Simulation summary

amorphous silicon oxycarbide with 9% C and no H (modelled as Si42C10O64), one Kr atom, at one cell's bottleneck, in a ring of 7 Si and 7 O atoms, centred 2.28 Å from the nearest atom of the undisturbed glass, closest contact Kr to O 2.65 Å / transition-state theory on r2SCAN+rVV10 (remark: not checked against measurements; the glass is a bond-switching model; uncertain by an order of magnitude or more; a real film may be far more permeable) / log₁₀ gas permeability in mol·m/(m²·s·Pa), that cell, dilute limit, 200 °C -31.7 / log₁₀ gas permeability in mol·m/(m²·s·Pa), that cell, dilute limit, 400 °C -26.5 / log₁₀ gas permeability in mol·m/(m²·s·Pa), that cell, dilute limit, 900 °C -21.3
LiNbO3-type LiTaO3, C-on-O substitution / HSE06 (remark: the host's gap is unsure) / (+4/−2) thermodynamic transition level above the valence band edge 3.55 eV / (+4/−2) thermodynamic transition level below the conduction band edge 1.94 eV